Within r2SCAN+rVV10, LiIn₂GeBr₅ (space group Cmc2₁) is found to have a mean Bader effective charge Q_B of Li of 0.89 e, a mean Bader effective charge Q_B of In of 0.74 e, a mean Bader effective charge Q_B of Ge of 0.99 e and a mean Bader effective charge Q_B of Br of -0.68 e.

YBe₃As₃ (space group R3̄) was studied in r2SCAN, where its mean Bader effective charge Q_B of Y equals 1.82 e, its mean Bader effective charge Q_B of Be equals 1.57 e and its mean Bader effective charge Q_B of As equals -2.18 e.

Nb3V2Mo (space group Cmmm) was studied in r2SCAN, where its mean Bader effective charge Q_B of Nb equals 0.14 e, its mean Bader effective charge Q_B of V equals 0.19 e and its mean Bader effective charge Q_B of Mo equals -0.79 e.

Within r2SCAN, Pr₂OSe₂ (space group P2₁/c) is found to have a mean Bader effective charge Q_B of Pr of 2.00 e, a mean Bader effective charge Q_B of O of -1.41 e and a mean Bader effective charge Q_B of Se of -1.30 e.

Within r2SCAN+rVV10, Na₂CaCeBr₈ (space group P2/m) is found to have a mean Bader effective charge Q_B of Na of 0.88 e, a mean Bader effective charge Q_B of Ca of 1.57 e, a mean Bader effective charge Q_B of Ce of 2.07 e and a mean Bader effective charge Q_B of Br of -0.67 e.

α-caesium tetraiodocadmate was studied in r2SCAN+rVV10, where its mean Bader effective charge Q_B of Cs equals 0.83 e, its mean Bader effective charge Q_B of Cd equals 0.78 e and its mean Bader effective charge Q_B of I equals -0.61 e.

Within r2SCAN, NaLi₂YBi₂ (space group P3̄m1) is found to have a mean Bader effective charge Q_B of Na of 0.79 e, a mean Bader effective charge Q_B of Li of 0.86 e, a mean Bader effective charge Q_B of Y of 1.72 e and a mean Bader effective charge Q_B of Bi of -2.11 e.

Within r2SCAN+rVV10, RbDy₂CuSe₄ (space group Cmcm) is found to have a mean Bader effective charge Q_B of Rb of 0.79 e, a mean Bader effective charge Q_B of Dy of 1.88 e, a mean Bader effective charge Q_B of Cu of 0.34 e and a mean Bader effective charge Q_B of Se of -1.22 e.

CaMg₂Au₄Ga (space group R3̄m) was studied in r2SCAN, where its mean Bader effective charge Q_B of Ca equals 1.44 e, its mean Bader effective charge Q_B of Mg equals 1.60 e, its mean Bader effective charge Q_B of Au equals -1.29 e and its mean Bader effective charge Q_B of Ga equals 0.53 e.

Ti₃VZn₂ (space group P4/mmm) was studied in r2SCAN, where its mean Bader effective charge Q_B of Ti equals 0.97 e, its mean Bader effective charge Q_B of V equals -0.65 e and its mean Bader effective charge Q_B of Zn equals -1.14 e.

Sc₄IrIn₃ (space group P4/mmm) was studied in r2SCAN, where its mean Bader effective charge Q_B of Sc equals 1.38 e, its mean Bader effective charge Q_B of Ir equals -1.98 e and its mean Bader effective charge Q_B of In equals -1.18 e.

Within r2SCAN, Hf₃Ni₁₂Sn (space group P4/mmm) is found to have a mean Bader effective charge Q_B of Hf of 1.60 e, a mean Bader effective charge Q_B of Ni of -0.45 e and a mean Bader effective charge Q_B of Sn of 0.55 e.

Within r2SCAN, BaMg2Ag2 (space group I4/mmm) is found to have a mean Bader effective charge Q_B of Ba of 1.22 e, a mean Bader effective charge Q_B of Mg of 1.23 e and a mean Bader effective charge Q_B of Ag of -1.85 e.

Within r2SCAN, La₃Zn (space group Immm) is found to have a mean Bader effective charge Q_B of La of 0.49 e and a mean Bader effective charge Q_B of Zn of -1.46 e.

KTl₂UBr₆ (space group R3) was studied in r2SCAN+U, where its mean Bader effective charge Q_B of K equals 0.86 e, its mean Bader effective charge Q_B of Tl equals 0.72 e, its mean Bader effective charge Q_B of U equals 2.03 e and its mean Bader effective charge Q_B of Br equals -0.72 e.

Within r2SCAN+rVV10, (N2H6)(AsF3)F2 (space group Ama2) is found to have a mean Bader effective charge Q_B of As of 2.08 e, a mean Bader effective charge Q_B of N of -0.86 e, a mean Bader effective charge Q_B of H of 0.56 e and a mean Bader effective charge Q_B of F of -0.74 e.

Within r2SCAN+rVV10, C₉H₁₃NO₆ (space group P2₁) is found to have a mean Bader effective charge Q_B of C of 0.75 e, a mean Bader effective charge Q_B of H of 0.11 e, a mean Bader effective charge Q_B of O of -1.18 e and a mean Bader effective charge Q_B of N of -1.14 e.

ScRu₂Sn (space group P4/mmm) was studied in r2SCAN, where its mean Bader effective charge Q_B of Sc equals 1.55 e, its mean Bader effective charge Q_B of Ru equals -1.04 e and its mean Bader effective charge Q_B of Sn equals 0.53 e.

PrOsPO (space group P4/nmm) was studied in r2SCAN, where its mean Bader effective charge Q_B of Pr equals 2.08 e, its mean Bader effective charge Q_B of Os equals -0.25 e, its mean Bader effective charge Q_B of P equals -0.44 e and its mean Bader effective charge Q_B of O equals -1.39 e.

CaCoZn₂Ga (space group P4/mmm) was studied in r2SCAN, where its mean Bader effective charge Q_B of Ca equals 1.41 e, its mean Bader effective charge Q_B of Co equals -0.72 e, its mean Bader effective charge Q_B of Zn equals -0.21 e and its mean Bader effective charge Q_B of Ga equals -0.26 e.

Within r2SCAN+rVV10, Rb₂Mn₂C₁₂O₁₂·2H₂O (space group P2₁/c) is found to have a mean Bader effective charge Q_B of Rb of 0.89 e, a mean Bader effective charge Q_B of Mn of 1.61 e, a mean Bader effective charge Q_B of H of 0.62 e, a mean Bader effective charge Q_B of C of 0.87 e and a mean Bader effective charge Q_B of O of -1.28 e.

Within r2SCAN, Ba₂Cu₂In (space group C2/c) is found to have a mean Bader effective charge Q_B of Ba of 1.08 e, a mean Bader effective charge Q_B of Cu of -0.68 e and a mean Bader effective charge Q_B of In of -0.81 e.

Within r2SCAN+rVV10, Rb2KSbCl6 (space group P21/c) is found to have a mean Bader effective charge Q_B of Rb of 0.87 e, a mean Bader effective charge Q_B of K of 0.85 e, a mean Bader effective charge Q_B of Sb of 1.71 e and a mean Bader effective charge Q_B of Cl of -0.72 e.

Within r2SCAN, LiGd2Ru (space group Fm-3m) is found to have a mean Bader effective charge Q_B of Li of 0.82 e, a mean Bader effective charge Q_B of Gd of 0.99 e and a mean Bader effective charge Q_B of Ru of -2.79 e.

Mg₂Pd₃Al₅ (space group Cmc2₁) was studied in r2SCAN, where its mean Bader effective charge Q_B of Mg equals 1.59 e, its mean Bader effective charge Q_B of Pd equals -3.05 e and its mean Bader effective charge Q_B of Al equals 1.19 e.

NbCrGaC (space group P6̄m2) was studied in r2SCAN, where its mean Bader effective charge Q_B of Nb equals 1.18 e, its mean Bader effective charge Q_B of Cr equals 1.03 e, its mean Bader effective charge Q_B of Ga equals -0.53 e and its mean Bader effective charge Q_B of C equals -1.69 e.

Within r2SCAN, Y₅Ru₂In (space group I4/mcm) is found to have a mean Bader effective charge Q_B of Y of 1.38 e, a mean Bader effective charge Q_B of Ru of -2.35 e and a mean Bader effective charge Q_B of In of -2.21 e.

Within r2SCAN+rVV10, Cs₂ZnZrS₄ (space group Fddd) is found to have a mean Bader effective charge Q_B of Cs of 0.83 e, a mean Bader effective charge Q_B of Zn of 0.84 e, a mean Bader effective charge Q_B of Zr of 2.00 e and a mean Bader effective charge Q_B of S of -1.13 e.

Within r2SCAN, MgNi₆Sb (space group Pmm2) is found to have a mean Bader effective charge Q_B of Mg of 1.59 e, a mean Bader effective charge Q_B of Ni of -0.31 e and a mean Bader effective charge Q_B of Sb of 0.29 e.

Within r2SCAN+rVV10, ZnSnBr4 (space group C2/c) is found to have a mean Bader effective charge Q_B of Zn of 1.02 e, a mean Bader effective charge Q_B of Sn of 1.20 e and a mean Bader effective charge Q_B of Br of -0.56 e.

BaSr₂Al₂ (space group Cmc2₁) was studied in r2SCAN+rVV10, where its mean Bader effective charge Q_B of Ba equals 0.91 e, its mean Bader effective charge Q_B of Sr equals 0.90 e and its mean Bader effective charge Q_B of Al equals -1.35 e.

Within r2SCAN, La2AgMnSe5 (space group Cmcm) is found to have a mean Bader effective charge Q_B of Ag of 0.30 e, a mean Bader effective charge Q_B of La of 1.85 e, a mean Bader effective charge Q_B of Mn of 1.15 e and a mean Bader effective charge Q_B of Se of -1.03 e.